Simulation summary

| compound | space group | system | functional | remark | result |
|---|---|---|---|---|---|
| Cs₂Cd₂Br₅Cl | I4/mmm, no. 139 | - | DFT-r2SCAN | - | ΔEf -1.61 eV atom⁻¹ |
| Ti₃In | Fm-3m, no. 225 | neutral In on the Ti site (In_Ti) (next to 4 In and 4 Ti), 32-atom simulation cell, Ti-rich chemical potentials | DFT-HSE06 | doubtful: it includes the strain energy of another functional's geometry | E_form 0.79 eV |
| FeCoPtNi | I-4m2, no. 119 | (100)-oriented surface, film thickness 3.7 Å | DFT-HSE06 | doubtful: it includes the strain energy of another functional's geometry | γ_surf 1.79 J/m^2 |
| Pt₄Cd₃Al | Fmmm, no. 69 | - | DFT-HSE06 | - | volume per atom 16.4 Å³/atom |
| MgMnIn₄Se₈ | R3m, no. 160 | I replacing Se (I_Se) (next to 4 In), 1 of 16 replaced | DFT-r2SCAN | not the ground state | lattice parameter a 8.055 Å; cell parameter along the c axis 19.57 Å; average distance from the dopant site to its 4 nearest neighbors 3.275 Å; atomic volume change ΔΩ/Ω0 1.273 % |
| HfZr₄Zn₅ | P4/mmm, no. 123 | (110)-oriented surface, film thickness 4.6 Å | DFT-PBEsol | doubtful: this method may have relaxed the cell to another structure than the given one | E_vac − EF 4.17 eV |
| Sr2MnO3Cl | P4/nmm | - | HISS | - | magnetic moment 0.57 Bohr magnetons per atom |
| Ti2NbSn | P42/mmc | - | DFT (LDA) | - | D(E) averaged from about 0.4 eV below to about 0.4 eV above EF 1.420 states/eV per atom |